Simulation summary

inverse spinel nickel cobaltite (Imma), Zn incorporated on the Co sublattice (ZnCo) (6-fold site), 1-in-8 replacement by HSE06 (remark: doubtful: the run may have ended in a false, metastable or unconverged electronic or spin state) → substitution energy 1.65 eV
In2CuMnS4 (I-42m), Tl incorporated on the In sublattice (TlIn), 1-in-8 replacement by r2SCAN+rVV10 (remark: doubtful: the cells may differ in a second way, such as a distortion that only some of them made, so their differences needn't come from the stated change) → substitution energy -0.43 eV
Mn2CoAl (F-43m), As substituting for Co, 1 in 8 by PBEsol (remark: doubtful) → substitution energy 2.07 eV
Y2ZnAl (Fm-3m), Ag substituting for Zn, 1 in 8 by r2SCAN → substitution energy 0.20 eV
indium vanadate-V, Pb incorporated on the In sublattice (Pb_In), 1-in-4 replacement by LDA (remark: doubtful: it includes the strain energy of another functional's geometry) → substitution energy 1.91 eV
NbSe2IBr (P-1), S incorporated on the I sublattice (SI), 1-in-6 replacement by PBEsol (remark: doubtful: it includes the strain energy of another functional's geometry) → substitution energy 0.87 eV
Ti3NbMn4 (Pmmm), vanadium incorporated on the Ti sublattice (14-fold site), 1-in-12 replacement by r2SCAN+SOC → substitution energy -0.11 eV
titanite-type CaGe2O5 (C2/c), Sn substituting for Ca, 1 in 4 by LDA (remark: doubtful: it includes the strain energy of another functional's geometry) → substitution energy 5.37 eV
Ir2Ga (P2/m), Rh incorporated on the Ir sublattice (RhIr) (next to 6 Ga and 7 Ir), 1-in-16 replacement by r2SCAN+rVV10 → substitution energy -0.48 eV
ZrNi6Ge6 (P-31m), Ga incorporated on the Ge sublattice (GaGe) (site 2 of 3), 1-in-18 replacement by optB88-vdW (remark: doubtful: it includes the strain energy of another functional's geometry) → substitution energy -0.43 eV
CaPd2Sn (P63/mmc), Ge incorporated on the Sn sublattice (GeSn), 1-in-8 replacement by rev-vdW-DF2 (remark: doubtful: it includes the strain energy of another functional's geometry) → substitution energy 0.08 eV
GaSH (P1), P incorporated on the S sublattice (PS) (site 1 of 2), 1-in-8 replacement by r2SCAN+rVV10 → substitution energy 2.20 eV
Ba4ZnIn2 (I4/mmm), Al incorporated on the In sublattice (AlIn), 1-in-8 replacement by PBEsol → substitution energy 0.76 eV
tungsten dioxide (WO2) (Fm-3m), In incorporated on the W sublattice (InW), 1-in-8 replacement by PET-MAD-S 1.6 (machine-learned potential) → substitution energy -1.34 eV
TiClI2 (Ama2), Zr substituting for Ti, 1 in 8 by r2SCAN (remark: doubtful: it includes the strain energy of another functional's geometry) → substitution energy -1.15 eV
barium aluminum tantalate (Ba2AlTaO6) (R-3m), Ti incorporated on the Al sublattice (TiAl) (site 1 of 2), 1-in-4 replacement by PBEsol → substitution energy 0.00 eV
Mg2ZnSb2 (P3m1), Ga substituting for Zn, 1 in 9 by PET-OMat-S (machine-learned potential) → substitution energy 0.09 eV
Co5Ni3Si4 (Pm), Ge incorporated on the Si sublattice (GeSi) (site 4 of 4), 1-in-8 replacement by PBEsol → substitution energy 0.97 eV
beta-lutetium pyrosilicate, Cd incorporated on the Lu sublattice (CdLu), 1-in-6 replacement by MACE-MPA-0 (machine-learned potential) → substitution energy 7.68 eV
ordered Hf0.5Ti0.5Te2 (P2/m), Lu incorporated on the Hf sublattice (LuHf), 1-in-4 replacement by r2SCAN+D3(BJ) → substitution energy -0.69 eV
chalcopyrite zinc germanium phosphide, Re incorporated on the Ge sublattice (ReGe), 1-in-8 replacement by r2SCAN+D3(BJ)-ATM → substitution energy 1.43 eV
Pd2BiTe3 (P-3m1), Se incorporated on the Te sublattice (SeTe), 1-in-18 replacement by HSE06 → substitution energy 0.14 eV
Cs4FeO3 (P-1), Al substituting for Fe, 1 in 4 by PBEsol → substitution energy -2.40 eV
Cu3NiTe4 (P-43m), Br incorporated on the Te sublattice (BrTe), 1-in-16 replacement by HSE06 (remark: doubtful: the cells may differ in a second way, such as a distortion that only some of them made, so their differences needn't come from the stated change) → substitution energy -1.18 eV
americium antimonide (AmSb) (R-3m), La incorporated on the Am sublattice (LaAm), 1-in-14 replacement by r2SCAN (remark: doubtful: it includes the strain energy of another functional's geometry) → substitution energy -0.91 eV
HfFePdAl (I-4m2), Ni incorporated on the Al sublattice (NiAl), 1-in-8 replacement by r2SCAN → substitution energy 1.78 eV
Mo2SSe2Te, O incorporated on the S sublattice (OS) in a sheet, 1-in-6 replacement by PBEsol → substitution energy -1.12 eV
2H-silver aluminate, Fe incorporated on the Ag sublattice (FeAg), 1-in-8 replacement by r2SCAN → substitution energy 0.46 eV
Hf3Zr4N7 (R3), Se incorporated on the N sublattice (SeN) (site 2 of 3), 1-in-14 replacement by MACE-MPA-0 (machine-learned potential) → substitution energy 3.78 eV
Ti3Si5C8 (Pm), P incorporated on the C sublattice (PC) (site 3 of 8), 1-in-16 replacement by PET-OMat-S (machine-learned potential) → substitution energy 0.63 eV
hexagonal InGaO3 (P63/mmc), Na substituting for In, 1 in 6 by PBEsol → substitution energy 4.16 eV
Hf2Zr2CN (Cmmm), O incorporated on the N sublattice (ON), 1-in-4 replacement by HSE06 → substitution energy -1.63 eV